First-principles data

LAK on r2SCAN geometries gives a Zn atom (bonded to 4 O; 3.46 Å from the defect) at an O vacancy (charge +2; the missing O was bonded to 1 In and 2 Ga; nearest metals In at 2.1 Å, Ga at 2.6 Å, Ga at 2.7 Å, Ga at 2.8 Å and Zn at 3.0 Å) in amorphous InGaZnO4 (remark: such values missed their lab check; a learned potential made the glass; includes a lasting rearrangement of the glass) a ⁶⁷Zn quadrupole coupling constant (C_Q) of 32.2 MHz.

HSE06 on r2SCAN geometries gives a Zn atom (bonded to 4 O; 3.79 Å from the defect) at an O vacancy (charge +2; the missing O was bonded to 2 In and 1 Ga; nearest metals In at 2.2 Å, Ga at 2.3 Å, In at 2.6 Å, In at 3.0 Å and Ga at 3.4 Å) in amorphous In-Ga-Zn oxide (In:Ga:Zn = 3:2:1) (remark: such values missed their lab check; a learned potential made the glass) a ⁶⁷Zn quadrupole coupling constant (C_Q) of 21.4 MHz.

r2SCAN with semicore states gives a Zn atom (bonded to 4 O at 1.94 to 2.01 Å) in amorphous multicomponent oxide with In, Ga and Zn cations in a mole ratio of 3:1:2 (defect-free, melt-quenched sample 2) (remark: such values missed their lab check; a learned potential made the glass) a ⁶⁷Zn quadrupole coupling constant (C_Q) of -14.0 MHz.

LAK on r2SCAN geometries gives a Zn atom (bonded to 4 O; 2.52 Å from the defect) at interstitial H (charge -1; as H on metal; nearest metals Ga at 1.5 Å, Zn at 2.5 Å, In at 2.5 Å, Ga at 3.0 Å and Zn at 3.4 Å) in amorphous In-Ga-Zn oxide (In:Ga:Zn = 1:3:2) (remark: such values missed their lab check; a learned potential made the glass; usually not the lowest form at this charge) a ⁶⁷Zn quadrupole coupling constant (C_Q) of -9.6 MHz.

HSE06 on r2SCAN geometries gives a Zn atom (bonded to 4 O at 1.93 to 2.01 Å) (the lower in coupling of 2 such) in indium zinc oxide (amorphous, 1 In per 1 Zn) (defect-free, melt-quenched sample 2) (remark: such values missed their lab check; a learned potential made the glass) a ⁶⁷Zn quadrupole coupling constant (C_Q) of 13.0 MHz.

HSE06 on r2SCAN geometries predicts that a Zn atom (bonded to 4 O; 2.86 Å from the defect) at interstitial H (charge +1; as a hydroxyl; nearest metals Ga at 2.3 Å, Zn at 2.6 Å, Ga at 2.7 Å, Zn at 2.9 Å and Zn at 3.1 Å) in gallium zinc oxide (amorphous, 1 Ga per 5 Zn) (remark: such values missed their lab check; a learned potential made the glass) has a ⁶⁷Zn quadrupole coupling constant (C_Q) of 6.7 MHz.

LAK on r2SCAN geometries predicts that a Zn atom (bonded to 5 O; 3.48 Å from the defect) at an O vacancy holding one H (charge +1; as H on metal; the missing O was bonded to 4 In; nearest metals In at 2.0 Å, In at 2.3 Å, In at 2.6 Å, In at 2.7 Å and Ga at 3.4 Å) in amorphous In-Ga-Zn oxide (In:Ga:Zn = 10:1:1) (remark: such values missed their lab check; a learned potential made the glass) has a ⁶⁷Zn quadrupole coupling constant (C_Q) of 15.9 MHz.

LAK on r2SCAN geometries predicts that a Zn atom (bonded to 4 O; 3.98 Å from the defect) at an O vacancy holding one H (charge +1; as H on metal; the missing O was bonded to 1 In, 1 Ga and 2 Zn; nearest metals Zn at 2.0 Å, Zn at 2.0 Å, In at 2.2 Å, Ga at 2.5 Å and Zn at 3.4 Å) in amorphous In-Ga-Zn oxide (In:Ga:Zn = 1:1:2) (remark: such values missed their lab check; a learned potential made the glass) has a ⁶⁷Zn quadrupole coupling constant (C_Q) of 24.6 MHz.

HSE06 on r2SCAN geometries gives a Zn atom (bonded to 4 O at 1.88 to 2.17 Å) in amorphous multicomponent oxide with In, Ga and Zn cations in a mole ratio of 2:1:3 (defect-free, melt-quenched sample 2) (remark: such values missed their lab check; a learned potential made the glass) a ⁶⁷Zn quadrupole coupling constant (C_Q) of -33.6 MHz.

HSE06 on r2SCAN geometries predicts that a Zn atom (bonded to 4 O; 3.82 Å from the defect) at interstitial H (charge +1; as a hydroxyl; nearest metals Ga at 2.4 Å, Zn at 2.4 Å, Zn at 2.4 Å, Zn at 2.7 Å and Zn at 2.9 Å) in gallium zinc oxide (amorphous, 1 Ga per 2 Zn) (remark: such values missed their lab check; a learned potential made the glass; includes a lasting rearrangement of the glass) has a ⁶⁷Zn quadrupole coupling constant (C_Q) of 30.2 MHz.

LAK on r2SCAN geometries gives a Zn atom (bonded to 4 O; 3.48 Å from the defect) at an O vacancy holding one H (charge -1; as H on metal; the missing O was bonded to 1 In and 3 Zn; nearest metals In at 1.4 Å, Zn at 1.8 Å, Zn at 2.1 Å, Zn at 2.7 Å and Zn at 3.3 Å) in amorphous In-Zn oxide (In:Zn = 1:3) (remark: such values missed their lab check; a learned potential made the glass; it may ionize in a larger cell; metals trap two of the electrons, and in HSE06 such forms are almost never as stable as charge +1; the sign means little, as η is near 1) a ⁶⁷Zn quadrupole coupling constant (C_Q) of -28.0 MHz.

HSE06 on r2SCAN geometries predicts that a Zn atom (bonded to 5 O at 1.96 to 2.44 Å) in amorphous In-Ga-Zn oxide (In:Ga:Zn = 1:1:4) (defect-free, quenched sample 2) (remark: such values missed their lab check; a learned potential made the glass) has a ⁶⁷Zn quadrupole coupling constant (C_Q) of 25.5 MHz.

LAK on r2SCAN geometries gives a Zn atom (bonded to 4 O; 3.67 Å from the defect) at an O vacancy holding one H (charge +1; as H on metal; the missing O was bonded to 3 In; nearest metals In at 2.1 Å, In at 2.2 Å, In at 2.9 Å, In at 3.5 Å and Zn at 3.6 Å) in indium zinc oxide (amorphous, 1 In per 5 Zn) (remark: such values missed their lab check; a learned potential made the glass) a ⁶⁷Zn quadrupole coupling constant (C_Q) of 24.0 MHz.